First-principles data

## α-cristobalite SiO2(101) with 4.9 single silanols per nm², band of the bend of OH bonded to Si (the higher in wavenumber of 2 such; one mode per cell) at the reacting site after the step O-HfCl3* + glycol → O-HfCl2(OCH2CH2OH)* + HCl (earlier: HfCl4 binds at O-H and loses Cl as HCl), 1.6 nm² cell
r2SCAN+rVV10 results
remark: the product may have lower forms
portion of the band attributable to the stated motion: 60 %

## uncoated hexagonal La₂O₃ (0001), ordered monolayer of the sulfonic acid C10H5F17O3S (R-SO3H → RSO3* + H*, R = 1H,1H,2H,2H-perfluorodecyl, H* on a surface anion), grafting density 2.49 molecules/nm², 1 per simulation cell
optB88-vdW on rev-vdW-DF2 geometries results
remark: this kind of calculation missed its lab check; such changes were mostly too negative; includes a rearrangement of the surface
ΔΦ (vacuum level shift, no band bending): -0.35 eV

## tetragonal SrTiO₃(001) with SrO termination, initially bare, after exchange of 5.0 O/nm², each for 2 Br, reaction O(surface) + Br2(g) → 2 Br(surface) + 1/2 O2(g), 1.21 nm² surface cell
RPBE//r2SCAN+rVV10 results
remark: not checked against measurements; a rebuilt layer, which a real surface needn't reach
ΔEr averaged over coverage from 0 to this value: -0.69 eV

## α-aluminium oxide, C(O)-C(O) complex, charge-state-specific ground-state geometry
DD-r2SCAN results
remark: not checked against measurements
relaxation volume in charge state +1 with the Fermi level at the valence band maximum: 10.0 Å³
relaxation volume (charge state +1, electron reservoir at the CBM): 18.0 Å³